Simulation summary

At the r2SCAN level, the Mg-Rh-Pd compound Mg5Rh2Pd (Pbam) shows a mean Bader atomic volume of magnesium of 6.0 Å^3, a mean Bader atomic volume of rhodium of 34.8 Å^3 and a mean Bader atomic volume of palladium of 30.4 Å^3.

At the r2SCAN+rVV10 level, Ta3SI7 (P3m1) shows a mn* parallel to the (001) plane of 2.2 m_0 and a me*[001] of 0.63 m_0.

According to r2SCAN+rVV10, yttrium tin bismuth telluride (Y6Sn2BiTe3) (C2/m) has an ε″ (interband, 0.5 eV) of 0.57, an ε″ (interband, 0.75 eV) of 2.1, an ε″ (interband, 1 eV) of 7.4, an ε″ (interband, 1.25 eV) of 10, an ε″ (interband, 1.5 eV) of 12 and an ε″ (interband, 2 eV) of 11.

At the r2SCAN+rVV10 level, thallium neodymium samarium selenide (Tl2NdSmSe4) (P2/m) shows an a-axis electron effective mass of 0.54 m_0, an effective electron mass in the b direction of 0.60 m_0 and an electron effective mass perpendicular to the ab plane of 4.7 m_0.

According to r2SCAN, calcium cerium plutonium nitride (Ca2Ce3PuN6) (C2/m) has a number of electrons in occupied 5d states per Ce atom of 1.6, an occupied Ce 5d band center relative to the Fermi level of -3.04 eV, a number of electrons in occupied 4f states per Ce atom of 1.0, an occupied Ce 4f band center relative to the Fermi level of -1.43 eV, a number of electrons in occupied 6d states per Pu atom of 1.6 and an occupied Pu 6d band center relative to the Fermi level of -3.03 eV.

According to r2SCAN+rVV10, Ga2GeTe (I-42d) has an average net Bader charge per Ga atom of 0.48 e, an average net Bader charge per Ge atom of -0.38 e and an average net Bader charge per Te atom of -0.57 e.

At the r2SCAN level, calcium iridium aluminum silicide (CaIrAl4Si2) (P4/mmm) shows a N(EF) with SOC of 0.18 per eV per atom and an atomization energy per atom with SOC of 4.61 eV per atom.

According to r2SCAN, MgAu2Sn (Cmcm) has a K0 of 87 GPa.

At the r2SCAN level, BaAlSn (Pnma) shows an unscreened Drude plasma frequency ħω_p of 2.61 eV, a minimum unscreened ħω_p over polarizations of 1.90 eV, a lowest volume plasmon energy Ep of 11.06 eV, a percentage of solar radiation absorbed by an opaque slab of 52 %, a visible light transmittance of a 10 nm film of 27 % and a hyperbolic bandwidth of 0.00 eV.

At the r2SCAN level, the Fe-Ni-Ga compound Fe5Ni6Ga (Immm) shows a V/N of 11.3 Å3/atom.

According to r2SCAN+rVV10, AgHI2 (Pccm) has a CBM effective mass of 0.30 m_0.

According to r2SCAN, the Mg-Pt-Au compound Mg5PtAu4 (P4/mmm) (remark: metallic, and in good metals electrons carry most of the heat) has a B/G of 3.50, a compressional wave velocity of 3.57 km s⁻¹, a shear sound velocity of 1.62 km s⁻¹, a vm of 1.83 km s⁻¹, a TD of 211 K and a κL,min of 0.57 W/mK.

According to r2SCAN, ordered W0.5Mo0.5Cr2 (F-43m) has a mean Bader atomic volume of tungsten of 17.3 Å^3, a mean Bader atomic volume of molybdenum of 15.4 Å^3 and a mean Bader atomic volume of chromium of 11.2 Å^3.

At the r2SCAN level, Mg3Rh2Cu (P4/mmm) (remark: metallic, and in good metals electrons carry most of the heat) shows an electronic thermal conductivity LσT at 300 K (Wiedemann–Franz) of 100 W/mK, a B/G of 1.92, a compressional wave velocity of 5.35 km s⁻¹, a shear sound velocity of 2.97 km s⁻¹, a vm of 3.30 km s⁻¹, a TD of 400 K and a κL,min of 1.0 W/mK.

At the r2SCAN level, PuBO3 (P2_1/m) shows a calculated band gap Eg of 0.50 eV.

When Gd3Ga5O12 (Ia-3d) is measured, the C11 is 287 GPa (garnet), the C12 is 116 GPa (garnet) and the C44 is 90.2 GPa (garnet, single crystal, 293 K, sample labelled [100]). At the r2SCAN level, gadolinium gallium garnet (Ia-3d) shows an elastic tensor component C11 of 284 GPa, an elastic tensor component C12 of 118 GPa and an elastic tensor component C44 of 88.9 GPa.